Computed values

## bare a-InGaZnO$_{4}$, Si atom (bonded to 3 Cl and Si, and to O of the surface) of intact adsorbed Si2Cl6, coverage 0.86 per nm²
r²SCAN on r²SCAN+rVV10 geometries results
remark: one small patch, and a learned potential made the glass; at best metastable, as a reacted form is lower
initial-state Bader charge of Si (no core hole): 2.77 e
final-state Bader charge of Si, including the core-hole charge: 1.96 e
increase in the adsorbate's Bader electron population with the core hole (an overestimate of the charge transfer): 0.27

## α-quartz SiO2(0001) with 9.7 geminal silanols per nm², I atom (bonded to Hf; one of 4 alike) of intact adsorbed HfI4, coverage 0.70 per nm²
r²SCAN+rVV10 results
d_I-Hf: 2.71 angstrom
z coordinate relative to the highest non-hydrogen atom of the slab without adsorbate: 2.4 angstrom

## bare Ru(0001), reaction CCTBA → Co2(CO)6* + C6H10* (CCTBA = dicobalt hexacarbonyl tert-butylacetylene), 1.01 nm² cell, gas at 10 Pa
transition-state theory on r²SCAN+rVV10 results
remark: this method missed its lab check on sticking probabilities; a higher saddle may lie on the way; crowded by its periodic images; other bonds change too; the adsorbed molecule has a nearly broken bond; the product can fall back, so it assumes a further step that takes 1 s; the saddle covers only part of the step; the saddle may be that of another motion; with estimated vibrations
log₁₀ of the net reaction rate per surface site (s⁻¹) at 150 °C, side reactions ignored: 3.0
log₁₀ of the net reaction rate per surface site (s⁻¹) at 250 °C, side reactions ignored: 2.5
log₁₀ of the net reaction rate per surface site (s⁻¹) at 350 °C, side reactions ignored: 2.2
log₁₀ of the net reaction rate per surface site (s⁻¹) at 450 °C, side reactions ignored: 2.0

## hydroxylated (001) surface of monoclinic HfO$_{2}$ with 7.6 bridging OH groups per nm², C atom (in C5H7O2; bonded to H and 2 C) of reacted acetylacetone (enol) (split into C5H7O2 (on Hf) and H (on O)), coverage 0.95 per nm²
HSE06 ΔSCF on r²SCAN+rVV10 geometries results
remark: its lab check passed, but had no case like this; other products may be lower
C 1s core-level binding energy (CLBE, from the surface's pre-adsorption vacuum level, aligned to one measured peak): 289.09 eV

## Si (silicon), point defect $\mathrm{C_{i}}$, charge +1, 1 unpaired electron, no free-carrier scattering, 1e20 defects/cm³
HSE06 (partly with r²SCAN force constants) + T-matrix and Boltzmann transport results
remark: the same calculation in r2SCAN missed its lab check on dopants that give free carriers; leaves out scattering by the defect's spin or reorientation; from a small supercell, whose images affect the defect strongly
mean phonon-defect scattering rate at 1 THz (force-constant perturbation only): 0.42 ns⁻¹
mean phonon-defect scattering rate at 1.5 THz (force-constant perturbation only): 3.0 ns⁻¹
mean phonon-defect scattering rate at 2 THz (force-constant perturbation only): 20 ns⁻¹
mean phonon-defect scattering rate at 3 THz (force-constant perturbation only): 110 ns⁻¹
mean phonon-defect scattering rate at 4 THz (force-constant perturbation only): 100 ns⁻¹
mean phonon-defect scattering rate at 6 THz (force-constant perturbation only): 85 ns⁻¹

## reaction RhCp(CO)2* + O* → RhCp(CO)* + CO2* on Rh(111)
harmonic transition-state theory on optB88-vdW//rev-vdW-DF2 results
remark: the same calculation in rev-vdW-DF2 missed its lab check on barriers; a lower path, on which other bonds change too, may exist
log10(k$_{f}$/s⁻¹) at 200 °C, per site at unit coverages: -1.1
log10(k$_{f}$/s⁻¹) at 300 °C, per site at unit coverages: 1.3
log10(k$_{f}$/s⁻¹) at 400 °C, per site at unit coverages: 3.0
log10 of the reverse rate constant in s⁻¹ at 300 °C, per site at unit coverages: 3.0

## beta-ZrF$_{4}$ (100), reaction ZrI* + F* + HI(g) → ZrI2* + HF(g) at a top Zr atom (originally bonded to 6 F), 1.54 nm² cell
ωB97M-V//r²SCAN+rVV10 results
remark: not checked against measurements
reaction energy of the ligand uptake step: 0.37 eV

## m-ZrO$_{2}$ (001) slab in vacuum (P21/c, 6 cation layers), with 1 HF taken up on each face per 27 Å² cell
r²SCAN+rVV10 results
remark: not checked against measurements
σ$_{surf}$ along the 5.13 Å cell vector (tension-positive convention): 0.54 N/m
surface stress σ$_{s}$ perpendicular to the 5.13 Å cell vector (negative if compressive): 2.00 N/m
shear surface stress along the 5.13 Å cell edge (absolute value): 0.88 N/m